{"compound": "BaSr4O5", "space_group": "C2/m", "method": "HSE06", "calculated Eg^dir [eV]": 4.44}
{"compound": "tetragonal CaCuF4", "space_group": "I4/mcm", "method": "r2SCAN+U", "calculated Eg^dir [eV]": 3.83}
{"compound": "trigonal InSiTe3", "space_group": "P-31m", "method": "HSE06+D3", "calculated Eg^dir [eV]": 1.25, "calculated band-gap energy (incl. SOC) [eV]": 0.64, "crystal density [g/cm^3]": 6.01, "decomposition energy ΔEd (compound minus competing phases) [meV atom⁻¹]": -61}
{"compound": "orthorhombic GeBrF", "space_group": "Pnma", "method": "HSE06", "calculated Eg^dir [eV]": 4.09, "calculated band-gap energy (incl. SOC) [eV]": 3.91}
{"compound": "orthorhombic Cs2MnTe2", "space_group": "Ibam", "method": "HSE06", "calculated Eg^dir [eV]": 3.35}
{"compound": "monoclinic CoB2O4", "space_group": "C2/c", "method": "r2SCAN+U", "calculated Eg^dir [eV]": 3.17}
{"compound": "CsTl2Bi2Br9", "space_group": "P-3m1", "method": "HSE06", "calculated Eg^dir [eV]": 3.06}
{"compound": "Gd2MgO4", "space_group": "Pnma", "method": "HSE06", "calculated Eg^dir [eV]": 4.59}
{"compound": "cubic MgSc2O4", "space_group": "Fd-3m", "method": "PBE0", "calculated Eg^dir [eV]": 6.50, "crystal density [g/cm^3]": 3.54, "decomposition energy ΔEd (compound minus competing phases) [meV atom⁻¹]": 39}
{"compound": "rhombohedral Sb2SiS4", "space_group": "R-3m", "method": "HSE06+D3", "calculated Eg^dir [eV]": 0.42, "calculated band-gap energy (incl. SOC) [eV]": 0.36, "crystal density [g/cm^3]": 4.49, "decomposition energy ΔEd (compound minus competing phases) [meV atom⁻¹]": 331}
{"compound": "tuite (Ca3(PO4)2)", "system": "non-spin-polarized", "method": "r2SCAN", "calculated Eg^dir [eV]": 6.30}
{"compound": "Zn3Al2S6", "space_group": "C2", "method": "HSE06", "calculated Eg^dir [eV]": 3.73, "crystal density [g/cm^3]": 3.24, "decomposition energy ΔEd (compound minus competing phases) [meV atom⁻¹]": 26}